{"formula": "bare Mo(110)", "case": "surface Mo atom (bonded to 10 Mo, and to Cl and Al of the adsorbate; 0.1 Å above the adsorbate-free surface's top heavy atom) beside reacted AlMe2Cl (split into C2H6Al (on Mo) and Cl (on Mo)), coverage 0.89 per nm²", "xc": "RPBE ΔSCF on r2SCAN+rVV10 geometries", "remark": "its lab check passed, but had no case like this; other products may be lower", "BE(Mo 3d5/2) relative to the Fermi edge with single-line experimental calibration [eV]": 227.77, "Mo 3d5/2 binding energy shift relative to the substrate peak [eV]": -0.12}